Computed values

- C (Fd$\bar{3}$m), under [110] uniaxial compressive stress: DFT (PBEsol) compressive load per unit instantaneous area at 24% axial shortening 424.9 GPa
- MoSi$_{2}$ (I4/mmm), C11b phase, under uniaxial compressive stress along [001]: r2SCAN meta-GGA (remark: past the first instability in r2SCAN) compressive load per unit instantaneous area at 18% axial shortening 152.0 GPa, compressive load per unit instantaneous area at 20% axial shortening 181.5 GPa, compressive load per unit instantaneous area at 22% axial shortening 218.2 GPa, compressive load per unit instantaneous area at 24% axial shortening 259.9 GPa, compressive load per unit instantaneous area at 26% axial shortening 307.3 GPa, compressive load per unit instantaneous area at 28% axial shortening 360.3 GPa
- LiO$_{3}$Ta (R3c), LiNbO$_{3}$ structure, under uniaxial compressive stress along [10$\bar{1}$0]: RPBE (remark: the structure may change to another form before the highest stress; past the first instability in r2SCAN) compressive load per unit instantaneous area at 21% axial shortening 50.4 GPa
- GaAs (F-43m), in compression along [100], other stresses relaxed: DFT (PBEsol) compressive load per unit instantaneous area at 0.8% axial shortening 0.62 GPa, compressive load per unit instantaneous area at 2% axial shortening 1.52 GPa, compressive load per unit instantaneous area at 4% axial shortening 2.91 GPa, compressive load per unit instantaneous area at 6% axial shortening 4.19 GPa, compressive load per unit instantaneous area at 8% axial shortening 5.27 GPa, compressive load per unit instantaneous area at 10% axial shortening 6.20 GPa
- Ru (P6$_{3}$/mmc), under [0001] uniaxial compressive stress: DFT (PBEsol) compressive load per unit instantaneous area at 17% axial shortening 69.3 GPa, compressive load per unit instantaneous area at 18% axial shortening 57.6 GPa
- InP (F$\bar{4}$3m), under [110] uniaxial compressive stress: DFT (PBEsol) compressive load per unit instantaneous area at 12% axial shortening 12.9 GPa
- CoSi$_{2}$ (Fm$\bar{3}$m), fluorite structure, uniaxial compression along [100], other stress components relaxed: r2SCAN meta-GGA compressive load per unit instantaneous area at 0.8% axial shortening 1.19 GPa, compressive load per unit instantaneous area at 2% axial shortening 3.17 GPa, compressive load per unit instantaneous area at 4% axial shortening 7.12 GPa, compressive load per unit instantaneous area at 6% axial shortening 12.0 GPa, compressive load per unit instantaneous area at 8% axial shortening 17.9 GPa, compressive load per unit instantaneous area at 10% axial shortening 25.2 GPa
- Mo (Im$\bar{3}$m), under [111] uniaxial compressive stress: r2SCAN meta-GGA compressive load per unit instantaneous area at 0.8% axial shortening 2.21 GPa, compressive load per unit instantaneous area at 2% axial shortening 5.99 GPa, compressive load per unit instantaneous area at 4% axial shortening 13.4 GPa, compressive load per unit instantaneous area at 6% axial shortening 22.1 GPa, compressive load per unit instantaneous area at 8% axial shortening 32.3 GPa, compressive load per unit instantaneous area at 10% axial shortening 44.5 GPa
- NTi (Fm$\bar{3}$m), under [110] uniaxial compressive stress: DFT (PBEsol) compressive load per unit instantaneous area at 0.8% axial shortening 3.89 GPa, compressive load per unit instantaneous area at 2% axial shortening 9.92 GPa, compressive load per unit instantaneous area at 4% axial shortening 20.4 GPa, compressive load per unit instantaneous area at 6% axial shortening 31.3 GPa, compressive load per unit instantaneous area at 8% axial shortening 43.6 GPa, compressive load per unit instantaneous area at 10% axial shortening 57.7 GPa
- NTa (P$\bar{6}$m2), WC structure, under uniaxial compressive stress along [10$\bar{1}$0]: DFT (PBEsol) compressive load per unit instantaneous area at 0.8% axial shortening 4.71 GPa, compressive load per unit instantaneous area at 2% axial shortening 12.3 GPa, compressive load per unit instantaneous area at 4% axial shortening 26.0 GPa, compressive load per unit instantaneous area at 6% axial shortening 40.2 GPa, compressive load per unit instantaneous area at 8% axial shortening 55.3 GPa, compressive load per unit instantaneous area at 10% axial shortening 70.2 GPa
- N$_{4}$Si$_{3}$ (P6$_{3}$/m), β-Si$_{3}$N$_{4}$ type, under purely uniaxial compressive stress along [10$\bar{1}$0]: DFT (PBEsol) compressive load per unit instantaneous area at 11% axial shortening 25.4 GPa, compressive load per unit instantaneous area at 12% axial shortening 24.8 GPa, compressive load per unit instantaneous area at 14% axial shortening 21.5 GPa
- LiNbO$_{3}$ (R3c), LiNbO$_{3}$ structure, under uniaxial compressive stress along [0001]: r2SCAN meta-GGA compressive load per unit instantaneous area at 0.8% axial shortening 1.70 GPa, compressive load per unit instantaneous area at 2% axial shortening 4.18 GPa, compressive load per unit instantaneous area at 4% axial shortening 8.44 GPa, compressive load per unit instantaneous area at 6% axial shortening 12.7 GPa, compressive load per unit instantaneous area at 8% axial shortening 17.0 GPa, compressive load per unit instantaneous area at 10% axial shortening 21.1 GPa